* cubic AlAs (F4̄3m, cubic), substitutional Mg on the Al site at the Al-core 90° Shockley partial, Burgers vector 1/6⟨112⟩, line along ⟨110⟩, glide plane (111), core structure: glide set, with the double-period reconstruction, one defect per 16.1 Å of line: DFT-r2SCAN (remark: not checked against measurements; includes the potential of a charged line, which depends on the cell) transition level above the bulk valence band (+1/-1, at the core) 1.16 eV